Computed values

Formula	Symmetry	Functional	Result
RbNaAgCl3	P21/m	r²SCAN + SOC	valence spin splitting 0.00 meV; valence spin splitting coefficient α 0.00 eV Å; conduction spin splitting 0.00 meV; conduction spin splitting coefficient α 0.00 eV Å
In4Pt3La2	#62	r2SCAN meta-GGA	formation energy -0.95 eV/atom